1. C$_{2}$Hf$_{3}$N$_{3}$SiZr$_{3}$ (010) surface in No. 8, thickness t = 5.0 Å: DFT-PBEsol calculated band gap 0.00 eV
2. AlGa$_{2}$Sb$_{3}$ (100) surface in No. 44, thickness t = 8.7 Å: DFT-PBEsol ionization energy 4.67 eV
3. rhombohedral ZIS in No. 160, neutral Zn vacancy, supercell size: 28 atoms, reference: pure elements: PBE+D3(BJ) formation energy 3.92 eV
4. AgCo$_{2}$NaO$_{4}$ in No. 12: DFT-PBEsol lowest optical phonon at the zone centre (negative if imaginary) 49.69 cm⁻¹
5. Ti2O, (10-11) film, about 11 Å thick, with Ag for the outermost Ti: DFT (LDA) calculated band gap 0.00 eV
6. Sb2Se2Te in R-3m, sheet, 3 layers: PBE0@PBE electron affinity 4.34 eV
7. Al$_{2}$As$_{2}$O$_{7}$Rb$_{2}$ in No. 44: DFT-r2SCAN formation energy -2.35 eV per atom
8. Ge$_{3}$N$_{8}$Si$_{2}$Sn in No. 6, neutral Sn-on-Si antisite defect (site 2 of 2), supercell of 28 atoms: DFT-PBE mean outward shift of the defect site's first shell of neighbours 0.208 Å, largest shift of a host atom 0.489 Å
9. NaCl-type aluminum arsenide, neutral Al vacancy, supercell of 54 atoms: LAK density of states within about 0.4 eV of the Fermi level 0.365 states/eV per atom
10. ordered InAs$_{0.5}$Sb$_{0.5}$ in No. 156, neutral Sb vacancy, referenced to the elemental phases, 36 atoms per supercell, biaxial ε$_{∥}$ = +1% in (0001): MACE-MPA-0+D3(BJ) (machine-learned potential) formation energy 1.87 eV
11. Li$_{2}$NbO$_{6}$Ta (11$\bar{2}$0) surface in No. 148, thickness t = 10.3 Å: DFT-PBE (remark: doubtful: it includes the strain energy of another functional's geometry) surface energy 0.92 J/m²
12. kyanite (Al$_{2}$O$_{5}$Si) in No. 2, neutral O vacancy (site 5 of 10), supercell size: 32 atoms, reference: pure elements: MACE-MPA-0 (machine-learned potential) formation energy 7.40 eV
13. ordered Sc$_{0.5}$Al$_{0.5}$N in No. 160, neutral Al vacancy, supercell of 28 atoms: DFT-PBE net spin moment of the cell 3 μB, largest spin moment on one atom 0.480 μB
14. AlCoGaRu (110) surface in No. 99, thickness t = 8.4 Å: RPBE work function 4.64 eV
15. ordered Al$_{0.5}$In$_{0.5}$N (110) surface in No. 123, thickness t = 6.6 Å: HSE06@PBE calculated smallest direct gap 2.507 eV; vs experiment: Al0.5In0.5N (alloy, wurtzite, P63mc): optical gap 2.56 eV (film, sputtered on sapphire, degenerate n-type 10^20-10^21 cm-3, Burstein-Moss shifted)
16. AlSb in Cmc21, neutral Sb interstitial, under +0.5% of biaxial strain in the (11-20) plane, 32-atom cell, Al-rich: DFT-PBEsol formation energy 2.61 eV